r²SCAN+rVV10 run on OH-terminated a-InGaZnO4, 6.9 OH/nm², etch step *In + *OH + HBr(g) → *In-Br + H2O(g) (HBr turning OH into H2O, with its Br going to In), 1.16 nm² cell (remark: one patch of a glass that a learned potential made; the surface is metastable, as it has a lower form) finished: zero-point correction to the adsorption energy before reaction = 0.05 eV, ZPE correction to the reaction energy (separated reactants → separated products) = 0.06 eV
r²SCAN+rVV10 run on bare (0001) surface of α-Al2O3, ligand transfer O* + SO2Cl2 → O-SO2Cl* + Cl*, which hands Cl to a top Al atom (originally bonded to 3 O), 1.37 nm² cell finished: zero-point correction to the adsorption energy before reaction = 0.03 eV, ZPVE correction to ΔE_rxn (product relative to separated reactants) = 0.03 eV
r²SCAN+rVV10 run on (2×1)-reconstructed Si(100) carrying one F on every dimer atom, etch step (*Ge)SiF3 + HF(g) → *GeH + SiF4(g) (HF breaking the last Si-Ge back bond; once the site has reacted with 2 F2; Ge in place of three of the site's Si neighbours), 1.18 nm² cell finished: zero-point correction to the adsorption energy before reaction = 0.08 eV, ZPE correction to the reaction energy (separated reactants → separated products) = 0.01 eV
r²SCAN+rVV10 run on bare a-HfO2 slab, etch step HF(g) → F (on 1 Hf) + H (on 1 O) (HF splitting its H-F bond, starting over Hf and O), 1.19 nm² cell (remark: one patch of a glass that a learned potential made) finished: zero-point correction to the adsorption energy before reaction = 0.07 eV, ZPVE correction to ΔE_rxn (product relative to separated reactants) = 0.11 eV
r²SCAN+rVV10 run on MgF2(110), ligand transfer F* + Hacac → acac* + HF, which hands acac to a top Mg atom (originally bonded to 5 F), 1.58 nm² cell finished: zero-point correction to the adsorption energy before reaction = 0 eV
r²SCAN+rVV10 run on otherwise H-covered Si0.5Ge0.5(001)-2×1, strained to the lattice of Si (−2.0%), reaction Ge2H6(g) → GeH3* + GeH3* (dissociative adsorption) at the two atoms of one dimer (bare Si and bare Si), 2.36 nm² cell (remark: one random arrangement of the alloy) finished: zero-point energy correction to the adsorption energy before reaction = 0.01 eV, ZPE(product) − ZPE(separated reactants) = 0.03 eV
r²SCAN+rVV10 run on H-covered (0001) face of 4H-SiC, reaction SiH4(g) + H* → SiH3* + H2(g) (exchange with a surface group; the molecule's Si atom gives one of its own H atoms to the leaving group, and takes the surface's) at a surface Si atom, 0.98 nm² cell finished: zero-point energy correction to the adsorption energy before reaction = 0.02 eV, ZPE correction to the reaction energy, separated reactants → separated products = -0.16 eV
r²SCAN+rVV10 run on β-Ga2O3(010) slab with a fluorinated surface holding 11.6 F per nm², ligand transfer F* + Al(CH3)3 → CH3* + AlF(CH3)2, which hands CH3 to a top Ga atom (originally bonded to 3 F and 2 O; already with 1 CH3 in place of as many F), 1.37 nm² cell (remark: a ligand has nearly transferred in the adsorbed state; the surface is metastable, as it has a lower form) finished: zero-point correction to the adsorption energy before reaction = 0.06 eV
r²SCAN+rVV10 run on α-cristobalite SiO2(101) surface with a single-silanol density of 4.9 nm⁻², reaction La-O-H* + HfCl4 → La-O-HfCl3* + HCl (next cycle's ligand exchange; following O-H* + LaCp3 → O-La(C5H5)2* + CpH and then O-La(C5H5)2* + H2O → O-La(C5H5)(OH)* + CpH and then O-La(C5H5)(OH)* + H2O → O-La(OH)2* + CpH; the grafted La is bonded to two O and two OH of the surface), 1.63 nm² cell (remark: the reference surface relaxed to a lower form) finished: zero-point energy correction to the adsorption energy before reaction = 0.06 eV
r²SCAN+rVV10 run on clean Si(001)-2×1, reaction SiH3CH3(g) → SiH2CH3* + H* (dissociative adsorption; SiH2CH3 goes to the Sn atom and H to the Si atom) at the two atoms of one dimer (bare Si and bare Sn), 2.36 nm² cell finished: zero-point energy correction to the adsorption energy before reaction = 0.03 eV
r²SCAN+rVV10 run on unpassivated W(110) surface, reaction MoCl5 → MoCl4* + Cl* (dissociative adsorption), 1.13 nm² cell finished: zero-point energy correction to the adsorption energy before reaction = 0.02 eV, ZPE(product) − ZPE(separated reactants) = 0.02 eV
r²SCAN+rVV10 run on bare β-Si3N4(0001), reaction SiMe3(NMe2) → SiMe3* + NMe2* (dissociative adsorption), 1.50 nm² cell finished: zero-point energy correction to the adsorption energy before reaction = 0.00 eV, ZPE(product) − ZPE(separated reactants) = 0.01 eV
r²SCAN+rVV10 run on bare anatase TiO2(101), etch step *TiCl + HCl(g) → *TiCl-Cl + H (on 1 O) (HCl splitting its H-Cl bond; once the site has reacted with 1 HCl), 1.16 nm² cell finished: zero-point correction to the adsorption energy before reaction = 0.05 eV
r²SCAN+rVV10 run on GaN(0001) surface with hydrogen adatoms, reaction H2O(g) + H* → OH* + H2(g) (exchange with a surface group; the molecule's H atom bonds to the surface group's H atom, and the rest of the molecule stays on the surface) at a surface Ga atom, H on three top atoms in four, 1.05 nm² cell finished: zero-point energy correction to the adsorption energy before reaction = 0.11 eV, ZPE correction to the reaction energy, separated reactants → separated products = -0.12 eV
r²SCAN+rVV10 run on AlN(0001) surface with hydrogen adatoms, reaction GaCH3(g) + H* → GaH(CH3)* (insertion in a surface bond) at a surface Al atom, H on three top atoms in four, 1.00 nm² cell finished: zero-point energy correction to the adsorption energy before reaction = 0.11 eV
r²SCAN+rVV10 run on unpassivated Ru(0001) surface, reaction WF6 → WF5* + F* (dissociative adsorption), 1.01 nm² cell finished: zero-point energy correction to the adsorption energy before reaction = 0.00 eV, ZPE(product) − ZPE(separated reactants) = -0.02 eV
r²SCAN+rVV10 run on hydroxylated bixbyite In2O3(111), with 3.4 bridging OH per nm², reaction O-H* + SiMe3(NMe2) → O-SiMe3* + HNMe2 (first ligand exchange), 1.78 nm² cell finished: zero-point energy correction to the adsorption energy before reaction = 0.00 eV, ZPE correction to the reaction energy, separated reactants → separated products = 0.08 eV